Simulation summary

formula, symmetry, method, elastic constant C11 [GPa], elastic constant C12 [GPa], elastic constant C13 [GPa], elastic constant C22 [GPa], elastic constant C23 [GPa], elastic constant C33 [GPa]
Sr3ZnAl3, C2/m, r2SCAN, 54.7, 20.2, 21.3, 55.7, 16.2, 86.8